PdFeMnSi in F4̄3m, No. 216 by PBEsol → lattice constant a 5.809 Å, density 8.309 g/cm³, mean distance to the nearest neighbour 2.516 Å, shortest distance between two atoms 2.516 Å
TaSi2 in Fddd, Zr substituting for Ta, 12.5% Zr by PBE → lattice constant a 4.839 Å, lattice constant b 8.504 Å, lattice constant c 8.720 Å, mean distance from the doped site to its 14 nearest neighbours 2.907 Å, change in volume per atom 1.157 %
NbSrO₃ in C2/m, No. 12, F-for-O substitution (FO) (4-fold site), 1 in 18 by LDA → lattice constant a 7.926 Å, lattice constant b 7.935 Å, lattice constant c 4.020 Å, mean distance from the doped site to its 2 nearest neighbours 2.132 Å, change in volume per atom 0.659 %
PdSeS in P2₁/c, No. 14 by PBEsol → lattice constant a 5.606 Å, lattice constant b 5.698 Å, lattice constant c 7.416 Å, density 6.099 g/cm³, mean distance to the nearest neighbour 2.281 Å, β of the conventional cell 91.29 °
Bi₂AlGa in P1, No. 1 by PBE → lattice constant a 4.551 Å, lattice constant b 7.476 Å, lattice constant c 12.01 Å
MoW₂N₃ in P6̄m2, No. 187 by PBEsol → lattice constant a 2.848 Å, lattice constant c 8.596 Å, density 13.91 g/cm³, mean distance to the nearest neighbour 2.161 Å, shortest distance between two atoms 2.141 Å
SnVO₄ in Cmmm, No. 65 by r2SCAN → lattice constant a 6.485 Å, lattice constant b 6.529 Å, lattice constant c 3.110 Å, density 5.893 g/cm³, mean distance to the nearest neighbour 1.945 Å, mean distance from Sn to its 6 nearest neighbours 2.057 Å
TiNbO4 in Cmmm by r2SCAN → lattice constant a 6.636 Å, lattice constant b 6.772 Å, lattice constant c 2.972 Å, density 5.091 g/cm³, mean distance to the nearest neighbour 1.987 Å, shortest distance between two atoms 1.978 Å
BaAlSi in P-6m2 by r2SCAN → lattice constant a 4.304 Å, lattice constant c 5.202 Å, density 3.828 g/cm³, mean distance to the nearest neighbour 2.856 Å, mean distance from Si to its 3 nearest neighbours 2.485 Å
WS₂ in P6₃/mmc, No. 194 by PBE+D3(BJ) → lattice constant a 3.153 Å, lattice constant c 12.13 Å, density 7.888 g/cm³, mean distance to the nearest neighbour 2.408 Å, mean spacing of the layers 6.064 Å [experiment: a = 3.18 Å (tungstenite), density 7.5 g/cm³ (tungstenite, hexagonal, 283 K)]
MgZn3O4 in Pm by r2SCAN → lattice constant a 5.190 Å, lattice constant b 3.256 Å, lattice constant c 5.612 Å, density 4.981 g/cm³, mean distance to the nearest neighbour 1.969 Å, mean distance from Mg to its 4 nearest neighbours 1.963 Å
TaNbC in P3m1 by PBEsol → lattice constant a 3.101 Å, lattice constant c 14.81 Å
NbTi₅N₆ in P3̄m1, No. 164, Zr-for-Nb substitution (ZrNb), 1 in 4 by r2SCAN → lattice constant a 3.017 Å, lattice constant c 14.89 Å, mean distance from the doped site to its 6 nearest neighbours 2.230 Å, change in volume per atom 0.585 %
GeSiO₄ in P4̄2₁m, No. 113, N-for-O substitution (NO) (next to 2 Ge and 1 Si), 6.25% N by PBEsol → lattice constant a 4.314 Å, lattice constant c 5.605 Å, mean distance from the doped site to its 3 nearest neighbours 1.866 Å, change in volume per atom 0.833 %
TaAlO₄ in Cmmm, No. 65 by PBEsol → lattice constant a 6.390 Å, lattice constant b 6.517 Å, lattice constant c 2.983 Å
CsCl-type CaHg in Pm-3m by r2SCAN → lattice constant a 3.759 Å [experiment: a = 3.75 Å (cubic)]
SnGeTe₂ in Cm, No. 8 by r2SCAN (remark: doubtful: the cells may differ in a second way, such as a distortion that only some of them made, so their differences needn't come from the stated change) → lattice constant a 7.478 Å, lattice constant b 4.338 Å, lattice constant c 8.035 Å
Zn₅MnSe₆ in Pmm2, No. 25, Te-for-Se substitution (TeSe) (site 4 of 4), 1 in 12 by PBE → lattice constant a 4.083 Å, lattice constant b 12.32 Å, lattice constant c 5.781 Å, mean distance from the doped site to its 4 nearest neighbours 2.661 Å, change in volume per atom 1.809 %
GeSb2Te4 in R3m by rev-vdW-DF2 → lattice constant a 4.282 Å, lattice constant c 41.26 Å, density 6.285 g/cm³, mean distance to the nearest neighbour 2.992 Å, mean spacing of the layers 13.75 Å [experiment: GeSb2Te4 (stable, layered, R-3m): density 6.467 g/cm³ (calculated from lattice parameters)]
TiZr₂HfSi₄ in Pm, No. 6, Na-for-Zr substitution (NaZr) (site 1 of 2), 1 in 8 by r2SCAN → lattice constant a 5.245 Å, lattice constant b 3.726 Å, lattice constant c 6.914 Å, mean distance from the doped site to its 7 nearest neighbours 2.756 Å, change in volume per atom 0.524 %
MoWS₄ in Pmma, No. 51 by PBE+D3(BJ) → lattice constant a 12.10 Å, lattice constant b 3.152 Å, lattice constant c 5.459 Å, density 6.509 g/cm³, mean distance to the nearest neighbour 2.401 Å, mean spacing of the layers 6.050 Å
NiCo₂Fe₃ in P4/mmm, No. 123 by PBE → lattice constant a 2.882 Å, lattice constant c 8.328 Å
GeSi2N4 in Pm by r2SCAN → lattice constant a 7.742 Å, lattice constant b 2.963 Å, lattice constant c 7.754 Å
Mg₂SiO₄ in I4₁/amd, No. 141, Ga-for-Si substitution (GaSi), 1 in 4 by PBEsol → lattice constant a 5.761 Å, lattice constant c 8.171 Å, mean distance from the doped site to its 4 nearest neighbours 1.856 Å, change in volume per atom 2.953 %
ZrHfC₂ in P4/nmm, No. 129 by PBEsol → lattice constant a 3.280 Å, lattice constant c 9.276 Å
GaB5P3As3 in P3m1, Ge substituting for B (site 3 of 5), 1 in 15 by r2SCAN → lattice constant a 3.414 Å, lattice constant c 17.07 Å, mean distance from the doped site to its 4 nearest neighbours 2.331 Å, change in volume per atom 3.350 %
alpha-GeTe, Sb-for-Te substitution (SbTe), 1 in 16 by PBE → lattice constant a 4.205 Å, lattice constant c 10.86 Å, mean distance from the doped site to its 3 nearest neighbours 2.807 Å, change in volume per atom -1.192 %
Hf₁₂As₂S₁₉Se₃ in R3, No. 146, middle pair by r2SCAN+D3(BJ) → lattice constant a 12.64 Å, lattice constant c 17.60 Å, shortest distance between the two As atoms 5.884 Å
In2Ga4N3As3 in Cm by r2SCAN → lattice constant a 12.85 Å, lattice constant b 3.698 Å, lattice constant c 9.633 Å, β of the conventional cell 109.2 °
Ga₂CuInO₄ in P6̄m2, No. 187, F-for-O substitution (FO) (next to 1 Cu and 3 Ga), 1 in 16 by PBEsol → lattice constant a 2.992 Å, lattice constant c 12.50 Å, mean distance from the doped site to its 4 nearest neighbours 2.101 Å, change in volume per atom 3.009 %
Ga₃In₂PAs₄ in Cm, No. 8, Si-for-Ga substitution (SiGa) (site 2 of 3), 1 in 9 by r2SCAN → lattice constant a 7.161 Å, lattice constant b 4.117 Å, lattice constant c 16.85 Å, mean distance from the doped site to its 4 nearest neighbours 2.433 Å, change in volume per atom 0.476 %
InSbTe3 in Cc by PBE → lattice constant a 11.97 Å, lattice constant b 8.166 Å, lattice constant c 8.135 Å, density 5.344 g/cm³, mean distance to the nearest neighbour 2.839 Å, β of the conventional cell 104.5 °